Calculated properties

LiO2Sm (P21/c), absolute temperature 300 K
functional: DFT (r2SCAN)
cubic anharmonic force as a percentage of the harmonic force at classical thermal displacements: 15
four-phonon percentage of the total scattering rate of heat-carrying phonons: 15
percentage contribution of tunneling to thermal conductivity: 24

Bi2ClO4Yb (P4/mmm), absolute temperature 600 K
functional: DFT (r2SCAN)
cubic anharmonic force as a percentage of the harmonic force at classical thermal displacements: 21
four-phonon percentage of the total scattering rate of heat-carrying phonons: 13
percentage contribution of tunneling to thermal conductivity: 10

Ag3SnP7 (P21/m), at 300 K
functional: DFT (r2SCAN)
cubic anharmonic force as a percentage of the harmonic force at classical thermal displacements: 18
four-phonon percentage of the total scattering rate of heat-carrying phonons: 10
percentage contribution of tunneling to thermal conductivity: 4

CdSe2Zn (Pmn21), absolute temperature 300 K
functional: r²SCAN+rVV10
cubic anharmonic force as a percentage of the harmonic force at classical thermal displacements: 22
four-phonon percentage of the total scattering rate of heat-carrying phonons: 21
percentage contribution of tunneling to thermal conductivity: 2